First-principles data

At the r2SCAN+rVV10 level, a top Al atom (originally bonded to 2 O and 2 F) carrying 2 I (the surface has 2 F fewer) on amorphous Al2O3 with 7.2 F per nm² (1.11 nm² cell) (remark: a state may be metastable; one patch of a glass that a learned potential made; the surface is metastable, as it has a lower form) shows a Bader partial charge on the aluminum atom of 2.43 e, a combined Bader charge of the ligands of -1.47 e, an outward displacement of the Al atom of 0.55 Å, a d_min(Al–surface) of 1.79 Å and a remaining surface coordination of the Al atom, ligands excluded of 2. According to r2SCAN+rVV10, the added Al atom (originally bonded to 5 F) on α-AlF3 (01-12) surface with one additional AlF3 unit on it (surface area of 1.92 nm² per cell) has a Bader partial charge on the aluminum atom of 2.64 e and a d_min(Al–surface) of 1.83 Å.